Calculations on an In atom (neighbours O at 2.02, 2.06, 2.07 and 2.21 Å; nearest metal Zn at 3.22 Å; 4.46 Å from the defect) at an O vacancy (charge +1; the missing O was bonded to 1 In and 3 Zn; nearest metals In at 2.2 Å, Zn at 2.2 Å, Zn at 2.3 Å, Zn at 2.5 Å and Zn at 3.7 Å) in amorphous 2:1:2 indium-gallium-zinc oxide with r2SCAN meta-GGA (remark: not checked against measurements; a learned potential made the glass; it may ionize in a larger cell; this method's Ga and In couplings were 30 to 70% too small in two measured radicals; the isotropic part lacks core polarization; this form is never the stable one in HSE06) yield an isotropic ¹¹⁵In hyperfine coupling of 84.2 MHz, a principal ¹¹⁵In hyperfine value (smallest in size) of 81.9 MHz, a principal ¹¹⁵In hyperfine value (middle in size) of 82.2 MHz and a principal ¹¹⁵In hyperfine value (largest in size) of 88.5 MHz.
With HSE06 on r2SCAN geometries, we obtain for an In atom (neighbours O at 2.04, 2.08, 2.17, 2.17 and 2.32 Å; nearest metal In at 3.15 Å; 4.93 Å from the defect) at an O vacancy (charge +1; the missing O was bonded to 1 In, 1 Ga and 2 Zn; nearest metals Zn at 1.9 Å, Ga at 2.0 Å, In at 2.5 Å, Zn at 2.9 Å and Ga at 3.7 Å) in a-InGaZnO4 obtained at a quenching rate of 3 K ps⁻¹ (remark: not checked against measurements; a learned potential made the glass; this method's Ga and In couplings were 30 to 70% too small in two measured radicals; the isotropic part lacks core polarization; this form is never the stable one in HSE06) an isotropic ¹¹⁵In hyperfine coupling of 109 MHz, a principal ¹¹⁵In hyperfine value (smallest in size) of 106 MHz, a principal ¹¹⁵In hyperfine value (middle in size) of 106 MHz and a principal ¹¹⁵In hyperfine value (largest in size) of 117 MHz.
With LAK on r2SCAN geometries, we obtain for an In atom (neighbours O at 2.06, 2.11, 2.14, 2.16 and 2.20 Å; nearest metal In at 3.20 Å; 4.74 Å from the defect) at an O vacancy (charge +1; the missing O was bonded to 3 In and 1 Ga; nearest metals In at 1.9 Å, Ga at 2.0 Å, In at 2.7 Å, In at 2.7 Å and In at 3.6 Å) in amorphous In-Ga-Zn oxide (In:Ga:Zn = 3:1:1) (remark: not checked against measurements; a learned potential made the glass; the isotropic part lacks core polarization; this form is never the stable one in HSE06) an isotropic ¹¹⁵In hyperfine coupling of 74.2 MHz, a principal ¹¹⁵In hyperfine value (smallest in size) of 71.5 MHz, a principal ¹¹⁵In hyperfine value (middle in size) of 72.1 MHz and a principal ¹¹⁵In hyperfine value (largest in size) of 79.0 MHz.
Calculations on an In atom (neighbours O at 2.09, 2.14, 2.20, 2.24, 2.24 and 2.34 Å; nearest metal Ga at 2.95 Å; 4.74 Å from the defect) at an O vacancy (charge +1; the missing O was bonded to 1 In, 1 Ga and 1 Zn; nearest metals Ga at 1.9 Å, Zn at 2.0 Å, In at 2.6 Å, In at 3.1 Å and Ga at 3.4 Å) in amorphous In-Ga-Zn oxide (In:Ga:Zn = 1:2:1) with r2SCAN meta-GGA (remark: not checked against measurements; a learned potential made the glass; this method's Ga and In couplings were 30 to 70% too small in two measured radicals; the isotropic part lacks core polarization; this form is never the stable one in HSE06) yield an isotropic ¹¹⁵In hyperfine coupling of 140 MHz, a principal ¹¹⁵In hyperfine value (smallest in size) of 138 MHz, a principal ¹¹⁵In hyperfine value (middle in size) of 138 MHz and a principal ¹¹⁵In hyperfine value (largest in size) of 145 MHz.
With HSE06 on r2SCAN geometries, we obtain for an In atom (neighbours O at 2.13, 2.15, 2.21, 2.23, 2.27 and 2.37 Å; nearest metal Zn at 3.08 Å; 4.11 Å from the defect) at an O vacancy (charge +1; the missing O was bonded to 1 In, 1 Ga and 1 Zn; nearest metals Ga at 1.7 Å, In at 1.9 Å, Zn at 2.0 Å, Ga at 3.2 Å and Zn at 3.5 Å) in amorphous 2:1:1 indium-gallium-zinc oxide (remark: not checked against measurements; a learned potential made the glass; this method's Ga and In couplings were 30 to 70% too small in two measured radicals; the isotropic part lacks core polarization; this form is never the stable one in HSE06) an isotropic ¹¹⁵In hyperfine coupling of 52.7 MHz, a principal ¹¹⁵In hyperfine value (smallest in size) of 51.6 MHz, a principal ¹¹⁵In hyperfine value (middle in size) of 51.8 MHz and a principal ¹¹⁵In hyperfine value (largest in size) of 54.7 MHz.
With LAK on r2SCAN geometries, we obtain for an In atom (neighbours O at 2.10, 2.15, 2.16, 2.20, 2.25 and 2.46 Å; nearest metal In at 3.13 Å; 5.1 Å from the defect) at an O vacancy (charge +1; the missing O was bonded to 2 In and 1 Ga; nearest metals In at 1.8 Å, In at 2.1 Å, Ga at 2.6 Å, Ga at 3.2 Å and Ga at 3.4 Å) in a-InGaO (In:Ga = 2:1) (remark: not checked against measurements; a learned potential made the glass; the isotropic part lacks core polarization; this form is never the stable one in HSE06) an isotropic ¹¹⁵In hyperfine coupling of 127 MHz, a principal ¹¹⁵In hyperfine value (smallest in size) of 123 MHz, a principal ¹¹⁵In hyperfine value (middle in size) of 123 MHz and a principal ¹¹⁵In hyperfine value (largest in size) of 135 MHz.
Calculations on an In atom (neighbours O at 2.08, 2.12, 2.14, 2.17 and 2.18 Å; nearest metal Zn at 3.05 Å; 5.16 Å from the defect) at an O vacancy (charge +1; the missing O was bonded to 3 Zn; nearest metals Zn at 1.7 Å, Zn at 1.8 Å, Zn at 2.1 Å, Zn at 2.9 Å and Zn at 3.2 Å) in a-InZnO (In:Zn = 1:2) with HSE06 on r2SCAN geometries (remark: not checked against measurements; a learned potential made the glass; it may ionize in a larger cell; this method's Ga and In couplings were 30 to 70% too small in two measured radicals; the isotropic part lacks core polarization; this form is never the stable one in HSE06) yield an isotropic ¹¹⁵In hyperfine coupling of 92.0 MHz, a principal ¹¹⁵In hyperfine value (smallest in size) of 88.0 MHz, a principal ¹¹⁵In hyperfine value (middle in size) of 88.0 MHz and a principal ¹¹⁵In hyperfine value (largest in size) of 100 MHz.
Calculations on an In atom (neighbours O at 2.01, 2.07 and 2.17 Å; nearest metal Zn at 3.36 Å; 1.79 Å from the defect) with the most spin in its sphere at an O vacancy (charge +1; the missing O was bonded to 3 In; nearest metals In at 1.8 Å, In at 2.0 Å, In at 2.2 Å, In at 3.6 Å and In at 3.6 Å) in amorphous In-Zn oxide (In:Zn = 5:1) with LAK on r2SCAN geometries (remark: not checked against measurements; a learned potential made the glass; the isotropic part lacks core polarization; this form is never the stable one in HSE06) yield an isotropic ¹¹⁵In hyperfine coupling of 2628 MHz, a principal ¹¹⁵In hyperfine value (smallest in size) of 2535 MHz, a principal ¹¹⁵In hyperfine value (middle in size) of 2536 MHz and a principal ¹¹⁵In hyperfine value (largest in size) of 2813 MHz.
With r2SCAN meta-GGA, we obtain for an In atom (neighbours O at 2.10, 2.13, 2.15, 2.21 and 2.38 Å; nearest metal Zn at 3.00 Å; 2.2 Å from the defect) at an O vacancy (charge +1; the missing O was bonded to 1 In and 2 Zn; nearest metals Zn at 1.7 Å, Zn at 2.2 Å, In at 2.2 Å, Zn at 2.8 Å and In at 3.2 Å) in amorphous 1:1:2 indium-gallium-zinc oxide (remark: not checked against measurements; a learned potential made the glass; it may ionize in a larger cell; this method's Ga and In couplings were 30 to 70% too small in two measured radicals; the isotropic part lacks core polarization; this form is never the stable one in HSE06) an isotropic ¹¹⁵In hyperfine coupling of 701 MHz, a principal ¹¹⁵In hyperfine value (smallest in size) of 680 MHz, a principal ¹¹⁵In hyperfine value (middle in size) of 681 MHz and a principal ¹¹⁵In hyperfine value (largest in size) of 741 MHz.
With LAK on r2SCAN geometries, we obtain for an In atom (neighbours O at 2.11, 2.11, 2.12, 2.20 and 2.24 Å; nearest metal Zn at 3.10 Å; 8.13 Å from the defect) at an O vacancy (charge +1; the missing O was bonded to 1 In and 2 Zn; nearest metals In at 2.0 Å, Zn at 2.5 Å, Zn at 2.9 Å, Zn at 2.9 Å and Zn at 3.0 Å) in amorphous 1:3:6 indium-gallium-zinc oxide (remark: not checked against measurements; a learned potential made the glass; it may ionize in a larger cell; the isotropic part lacks core polarization; this form is never the stable one in HSE06) an isotropic ¹¹⁵In hyperfine coupling of 33.7 MHz, a principal ¹¹⁵In hyperfine value (smallest in size) of 33.3 MHz, a principal ¹¹⁵In hyperfine value (middle in size) of 33.4 MHz and a principal ¹¹⁵In hyperfine value (largest in size) of 34.4 MHz.
Calculations on an In atom (neighbours O at 1.98, 2.10, 2.10, 2.28 and 2.56 Å; nearest metal Ga at 3.08 Å; 2.72 Å from the defect) at an O vacancy holding one H (charge 0; as H on metal; the missing O was bonded to 3 In and 1 Ga; nearest metals In at 2.2 Å, Ga at 2.5 Å, In at 2.7 Å, In at 2.9 Å and Zn at 3.4 Å) in amorphous In-Ga-Zn oxide (In:Ga:Zn = 5:1:6) with HSE06 on r2SCAN geometries (remark: not checked against measurements; a learned potential made the glass; it may ionize in a larger cell; this method's Ga and In couplings were 30 to 70% too small in two measured radicals; the isotropic part lacks core polarization; this form is never the stable one in HSE06) yield an isotropic ¹¹⁵In hyperfine coupling of 80.5 MHz, a principal ¹¹⁵In hyperfine value (smallest in size) of 78.8 MHz, a principal ¹¹⁵In hyperfine value (middle in size) of 79.5 MHz and a principal ¹¹⁵In hyperfine value (largest in size) of 83.1 MHz.
With HSE06 on r2SCAN geometries, we obtain for an In atom (neighbours O at 2.06, 2.09, 2.16, 2.22 and 2.28 Å; nearest metal Zn at 3.01 Å; 4.7 Å from the defect) at an O vacancy (charge +1; the missing O was bonded to 2 Ga and 1 Zn; nearest metals Ga at 1.9 Å, Zn at 2.0 Å, Ga at 2.2 Å, Ga at 3.7 Å and Zn at 3.9 Å) in amorphous 1:3:2 indium-gallium-zinc oxide (remark: not checked against measurements; a learned potential made the glass; this method's Ga and In couplings were 30 to 70% too small in two measured radicals; the isotropic part lacks core polarization; this form is never the stable one in HSE06) an isotropic ¹¹⁵In hyperfine coupling of 35.4 MHz, a principal ¹¹⁵In hyperfine value (smallest in size) of 33.2 MHz, a principal ¹¹⁵In hyperfine value (middle in size) of 33.7 MHz and a principal ¹¹⁵In hyperfine value (largest in size) of 39.3 MHz.
Calculations on an In atom (neighbours O at 2.05, 2.09, 2.13, 2.18 and 2.39 Å; nearest metal Ga at 3.14 Å; 2.39 Å from the defect) at an O vacancy (charge +1; the missing O was bonded to 2 In, 1 Ga and 1 Zn; nearest metals In at 1.9 Å, Zn at 2.2 Å, In at 2.4 Å, Ga at 2.6 Å and Ga at 3.7 Å) in amorphous 2:3:1 indium-gallium-zinc oxide with LAK on r2SCAN geometries (remark: not checked against measurements; a learned potential made the glass; it may ionize in a larger cell; the isotropic part lacks core polarization; this form is never the stable one in HSE06) yield an isotropic ¹¹⁵In hyperfine coupling of 73.0 MHz, a principal ¹¹⁵In hyperfine value (smallest in size) of 71.0 MHz, a principal ¹¹⁵In hyperfine value (middle in size) of 72.0 MHz and a principal ¹¹⁵In hyperfine value (largest in size) of 75.0 MHz.
With HSE06 on r2SCAN geometries, we obtain for an In atom (neighbours O at 2.12, 2.15, 2.19, 2.24 and 2.51 Å; nearest metal Ga at 2.97 Å; 3.71 Å from the defect) at an O vacancy (charge +1; the missing O was bonded to 1 In and 2 Ga; nearest metals Ga at 1.7 Å, In at 1.9 Å, Ga at 2.3 Å, In at 2.7 Å and Ga at 3.5 Å) in a-InGaO (In:Ga = 1:2) (remark: not checked against measurements; a learned potential made the glass; this method's Ga and In couplings were 30 to 70% too small in two measured radicals; the isotropic part lacks core polarization; this form is never the stable one in HSE06) an isotropic ¹¹⁵In hyperfine coupling of 862 MHz, a principal ¹¹⁵In hyperfine value (smallest in size) of 837 MHz, a principal ¹¹⁵In hyperfine value (middle in size) of 839 MHz and a principal ¹¹⁵In hyperfine value (largest in size) of 911 MHz.
With LAK on r2SCAN geometries, we obtain for an In atom (neighbours O at 2.08, 2.10, 2.17, 2.17 and 2.18 Å; nearest metal In at 3.10 Å; 4.93 Å from the defect) at an O vacancy (charge +1; the missing O was bonded to 3 In and 1 Ga; nearest metals Ga at 1.8 Å, In at 2.3 Å, In at 2.6 Å, In at 2.7 Å and In at 3.7 Å) in amorphous In-Ga-Zn oxide (In:Ga:Zn = 3:2:1) (remark: not checked against measurements; a learned potential made the glass; the isotropic part lacks core polarization; this form is never the stable one in HSE06) an isotropic ¹¹⁵In hyperfine coupling of 78.4 MHz, a principal ¹¹⁵In hyperfine value (smallest in size) of 77.0 MHz, a principal ¹¹⁵In hyperfine value (middle in size) of 77.1 MHz and a principal ¹¹⁵In hyperfine value (largest in size) of 81.1 MHz.
With HSE06 on r2SCAN geometries, we obtain for an In atom (neighbours O at 2.08, 2.10, 2.11, 2.23, 2.24 and 2.33 Å; nearest metal Ga at 2.96 Å; 3.99 Å from the defect) at an O vacancy holding one H (charge 0; as H on metal; the missing O was bonded to 3 Ga; nearest metals Ga at 1.6 Å, Ga at 1.9 Å, Ga at 2.3 Å, Ga at 3.4 Å and Ga at 3.6 Å) in a-InGaO (In:Ga = 1:5) (remark: not checked against measurements; a learned potential made the glass; this method's Ga and In couplings were 30 to 70% too small in two measured radicals; the isotropic part lacks core polarization; this form is never the stable one in HSE06) an isotropic ¹¹⁵In hyperfine coupling of 26.9 MHz, a principal ¹¹⁵In hyperfine value (smallest in size) of 26.4 MHz, a principal ¹¹⁵In hyperfine value (middle in size) of 26.7 MHz and a principal ¹¹⁵In hyperfine value (largest in size) of 27.5 MHz.